DFT results

| compound | symmetry | system | theory | remark | maximum zone-center phonon frequency (no LO-TO splitting) [1/cm] |
|---|---|---|---|---|---|
| Ru1 Si2 | Fm-3m | constrained to the CoSi2 lattice | PBE | without LO-TO splitting | 383 |